Simulation summary

compound  case  functional  remark  electron-impact total ionization cross section (TICS) at 70 eV [Å²]  electron-impact total ionization cross section (TICS) at 100 eV [Å²]  electron-impact total ionization cross section (TICS) at 200 eV [Å²]  electron-impact total ionization cross section (TICS) at 500 eV [Å²]  electron-impact total ionization cross section (TICS) at 1000 eV [Å²]
gaseous GaF(OH)  name: fluoro(hydroxo)gallium  binary-encounter-Bethe (BEB) theory on Hartree-Fock orbitals with an ωB97M-V threshold  not checked against measurements  5.19  5.42  4.88  3.28  2.13
gaseous Al(tBu)Cl2  name: (tert-butyl)dichloroaluminium  binary-encounter-Bethe (BEB) theory on Hartree-Fock orbitals with an ωB97M-V threshold  not checked against measurements  19.1  18.4  14.3  8.27  4.97
gaseous TiH2F  name: fluorodihydridotitanium  binary-encounter-Bethe (BEB) theory on Hartree-Fock orbitals with an ωB97M-V threshold  not checked against measurements; Hartree-Fock's electronic state may differ from DFT's; an electronic state is unsure  5.27  5.25  4.39  2.73  1.70
gaseous GaS  name: gallium monosulfide  binary-encounter-Bethe (BEB) theory on Hartree-Fock orbitals with an ωB97M-V threshold  not checked against measurements  7.44  6.90  5.24  3.10  1.93